## junction between In₀.₅Al₀.₀₆₂₅Ga₀.₄₃₇₅As and InAlP (In content 56.25%), strained to In₀.₅₆₂₅Al₀.₄₃₇₅P (001)
HSE06 with spin–orbit coupling results
VBO (In₀.₅Al₀.₀₆₂₅Ga₀.₄₃₇₅As relative to In₀.₅₆₂₅Al₀.₄₃₇₅P): 0.798 eV
calculated band gap E_g of In₀.₅Al₀.₀₆₂₅Ga₀.₄₃₇₅As: 0.840 eV

## junction between AlGaN (Al content 12.5%) and InGaN (In content 25%), strained to In₀.₁₂₅Ga₀.₈₇₅N (0001)
HSE06 with spin–orbit coupling results
remark: this method failed a lab check: barrier for holes
VBO (Al₀.₁₂₅Ga₀.₈₇₅N relative to In₀.₂₅Ga₀.₇₅N): -0.239 eV

## junction between Ca₀.₅Pb₀.₅HfO₃ and CaSnO₃, strained to TbScO₃ (001)
a dielectric-dependent hybrid with spin–orbit coupling results
VBO (Ca₀.₅Pb₀.₅HfO₃ relative to CaSnO₃): 1.81 eV
calculated band gap E_g of Ca₀.₅Pb₀.₅HfO₃: 4.26 eV
calculated band gap E_g of CaSnO₃: 5.01 eV

## junction between β-Al₀.₂₅In₀.₂₅Ga₁.₅O₃ and β-AlIn₀.₅Ga₀.₅O₃, strained to β-Al₀.₂₅In₀.₂₅Ga₁.₅O₃ (010)
a dielectric-dependent hybrid with spin–orbit coupling results
remark: this method failed a lab check: barrier for holes
VBO (β-Al₀.₂₅In₀.₂₅Ga₁.₅O₃ relative to β-AlIn₀.₅Ga₀.₅O₃): 0.0803 eV

## junction between In₀.₂₅Al₀.₇₅As₀.₃₇₅P₀.₆₂₅ and ZnSe, strained to GaAs (110)
HSE06 with spin–orbit coupling results
VBO (In₀.₂₅Al₀.₇₅As₀.₃₇₅P₀.₆₂₅ relative to ZnSe): 0.403 eV
calculated band gap E_g of In₀.₂₅Al₀.₇₅As₀.₃₇₅P₀.₆₂₅: 2.01 eV
calculated band gap E_g of ZnSe: 2.32 eV

## junction between AlGaN (Al content 62.5%) and In₀.₁₂₅Al₀.₆₂₅Ga₀.₂₅N, strained to AlN (0001)
HSE06 with spin–orbit coupling results
remark: this method failed a lab check: barrier for holes
VBO (Al₀.₆₂₅Ga₀.₃₇₅N relative to In₀.₁₂₅Al₀.₆₂₅Ga₀.₂₅N): -0.321 eV

## β-Ga2O3/β-Al0.75Ga1.25O3 on β-AlGaO3(010)
a dielectric-dependent hybrid with spin–orbit coupling results
remark: this method failed a lab check: barrier for holes
VBO (β-Ga₂O₃ relative to β-Al₀.₇₅Ga₁.₂₅O₃): -0.00984 eV

## junction between ZnO and MgZnO (Mg content 31.25%), strained to ZnO (0001)
HSE06 with spin–orbit coupling results
remark: this method failed a lab check: barrier for holes
VBO (ZnO relative to Mg₀.₃₁₂₅Zn₀.₆₈₇₅O): 0.281 eV

## junction between PbTiO₃ and CaSn₀.₅Ge₀.₅O₃, strained to NaSbO₃ (001)
a dielectric-dependent hybrid with spin–orbit coupling results
VBO (PbTiO₃ relative to CaSn₀.₅Ge₀.₅O₃): 1.96 eV
calculated band gap E_g of PbTiO₃: 2.22 eV
calculated band gap E_g of CaSn₀.₅Ge₀.₅O₃: 4.94 eV

## junction between PbGeO₃ and NaSbO₃, strained to SrGeO₃ (001)
a dielectric-dependent hybrid with spin–orbit coupling results
VBO (PbGeO₃ relative to NaSbO₃): 1.94 eV
calculated band gap E_g of PbGeO₃: 0.864 eV
calculated band gap E_g of NaSbO₃: 4.03 eV

## InAs0.375P0.625/CdS0.6875Se0.3125 on CdS0.6875Se0.3125(110)
HSE06 with spin–orbit coupling results
VBO (InAs₀.₃₇₅P₀.₆₂₅ relative to CdS₀.₆₈₇₅Se₀.₃₁₂₅): 0.883 eV
calculated band gap E_g of InAs₀.₃₇₅P₀.₆₂₅: 0.951 eV
calculated band gap E_g of CdS₀.₆₈₇₅Se₀.₃₁₂₅: 1.80 eV

## GaP/ZnS on ZnS(110)
HSE06 with spin–orbit coupling results
VBO (GaP relative to ZnS): 1.20 eV
calculated band gap E_g of GaP: 2.04 eV
calculated band gap E_g of ZnS: 3.39 eV
lab value: the interface of ZnS with GaP: valence band offset 0.83 eV (GaP's edge is the higher)

## junction between SiGe (Ge content 96.875%) and ZnSTe (Te content 62.5%), strained to In₀.₁₂₅Ga₀.₈₇₅As (110)
HSE06 with spin–orbit coupling results
VBO (Si₀.₀₃₁₂₅Ge₀.₉₆₈₇₅ relative to ZnS₀.₃₇₅Te₀.₆₂₅): 0.924 eV
calculated band gap E_g of Si₀.₀₃₁₂₅Ge₀.₉₆₈₇₅: 0.546 eV
calculated band gap E_g of ZnS₀.₃₇₅Te₀.₆₂₅: 1.92 eV

## junction between AlGaN (Al content 62.5%) and AlGaN (Al content 12.5%), strained to GaN (0001)
HSE06 with spin–orbit coupling results
remark: this method failed a lab check: barrier for holes
VBO (Al₀.₆₂₅Ga₀.₃₇₅N relative to Al₀.₁₂₅Ga₀.₈₇₅N): -0.248 eV

## junction between In₀.₃₁₂₅Al₀.₄₃₇₅Ga₀.₂₅N and AlN, strained to Al₀.₁₈₇₅Ga₀.₈₁₂₅N (0001)
HSE06 with spin–orbit coupling results
remark: this method failed a lab check: barrier for holes
VBO (In₀.₃₁₂₅Al₀.₄₃₇₅Ga₀.₂₅N relative to AlN): 0.687 eV

## junction between SrSnO₃ and PbTiO₃, strained to KTaO₃ (001)
a dielectric-dependent hybrid with spin–orbit coupling results
VBO (SrSnO₃ relative to PbTiO₃): -1.80 eV
calculated band gap E_g of SrSnO₃: 4.52 eV
calculated band gap E_g of PbTiO₃: 2.37 eV

## junction between AlGaN (Al content 81.25%) and GaN, strained to Al₀.₅Ga₀.₅N (0001)
HSE06 with spin–orbit coupling results
remark: this method failed a lab check: barrier for holes
VBO (Al₀.₈₁₂₅Ga₀.₁₈₇₅N relative to GaN): -0.594 eV

## KTaO3/Ba0.5Ca0.5TiO3 on SrTiO3(001)
a dielectric-dependent hybrid with spin–orbit coupling results
VBO (KTaO₃ relative to Ba₀.₅Ca₀.₅TiO₃): -0.436 eV
calculated band gap E_g of KTaO₃: 3.85 eV
calculated band gap E_g of Ba₀.₅Ca₀.₅TiO₃: 3.39 eV

## junction between β-Ga₂O₃ and β-(Al₀.₇₅Ga₀.₂₅)₂O₃, strained to β-Al₀.₅Ga₁.₅O₃ (001)
a dielectric-dependent hybrid with spin–orbit coupling results
remark: this method failed a lab check: barrier for holes
VBO (β-Ga2O3 relative to β-(Al0.75Ga0.25)2O3): 0.286 eV

## junction between ZnO and CdZnO (Cd content 12.5%), strained to Cd₀.₂₅Zn₀.₇₅O (0001)
HSE06 with spin–orbit coupling results
remark: this method failed a lab check: barrier for holes
VBO (ZnO relative to Cd₀.₁₂₅Zn₀.₈₇₅O): -0.0761 eV

## junction between CaZrO₃ and NaSbO₃, strained to SrTiO₃ (001)
a dielectric-dependent hybrid with spin–orbit coupling results
VBO (CaZrO₃ relative to NaSbO₃): 0.489 eV
calculated band gap E_g of CaZrO₃: 6.23 eV
calculated band gap E_g of NaSbO₃: 3.31 eV

## junction between GaAsP (P content 50%) and Zn₀.₇₅Mg₀.₂₅S₀.₂₅Se₀.₇₅, strained to GaAs₀.₅P₀.₅ (110)
HSE06 with spin–orbit coupling results
VBO (GaAs₀.₅P₀.₅ relative to Zn₀.₇₅Mg₀.₂₅S₀.₂₅Se₀.₇₅): 0.967 eV
calculated band gap E_g of GaAs₀.₅P₀.₅: 2.01 eV
calculated band gap E_g of Zn₀.₇₅Mg₀.₂₅S₀.₂₅Se₀.₇₅: 2.71 eV

## Ge0.9375Sn0.0625/GaAs0.375Sb0.625 on In0.325Ga0.675As(110)
HSE06 with spin–orbit coupling results
VBO (Ge₀.₉₃₇₅Sn₀.₀₆₂₅ relative to GaAs₀.₃₇₅Sb₀.₆₂₅): 0.0701 eV
calculated band gap E_g of Ge₀.₉₃₇₅Sn₀.₀₆₂₅: 0.148 eV
calculated band gap E_g of GaAs₀.₃₇₅Sb₀.₆₂₅: 0.701 eV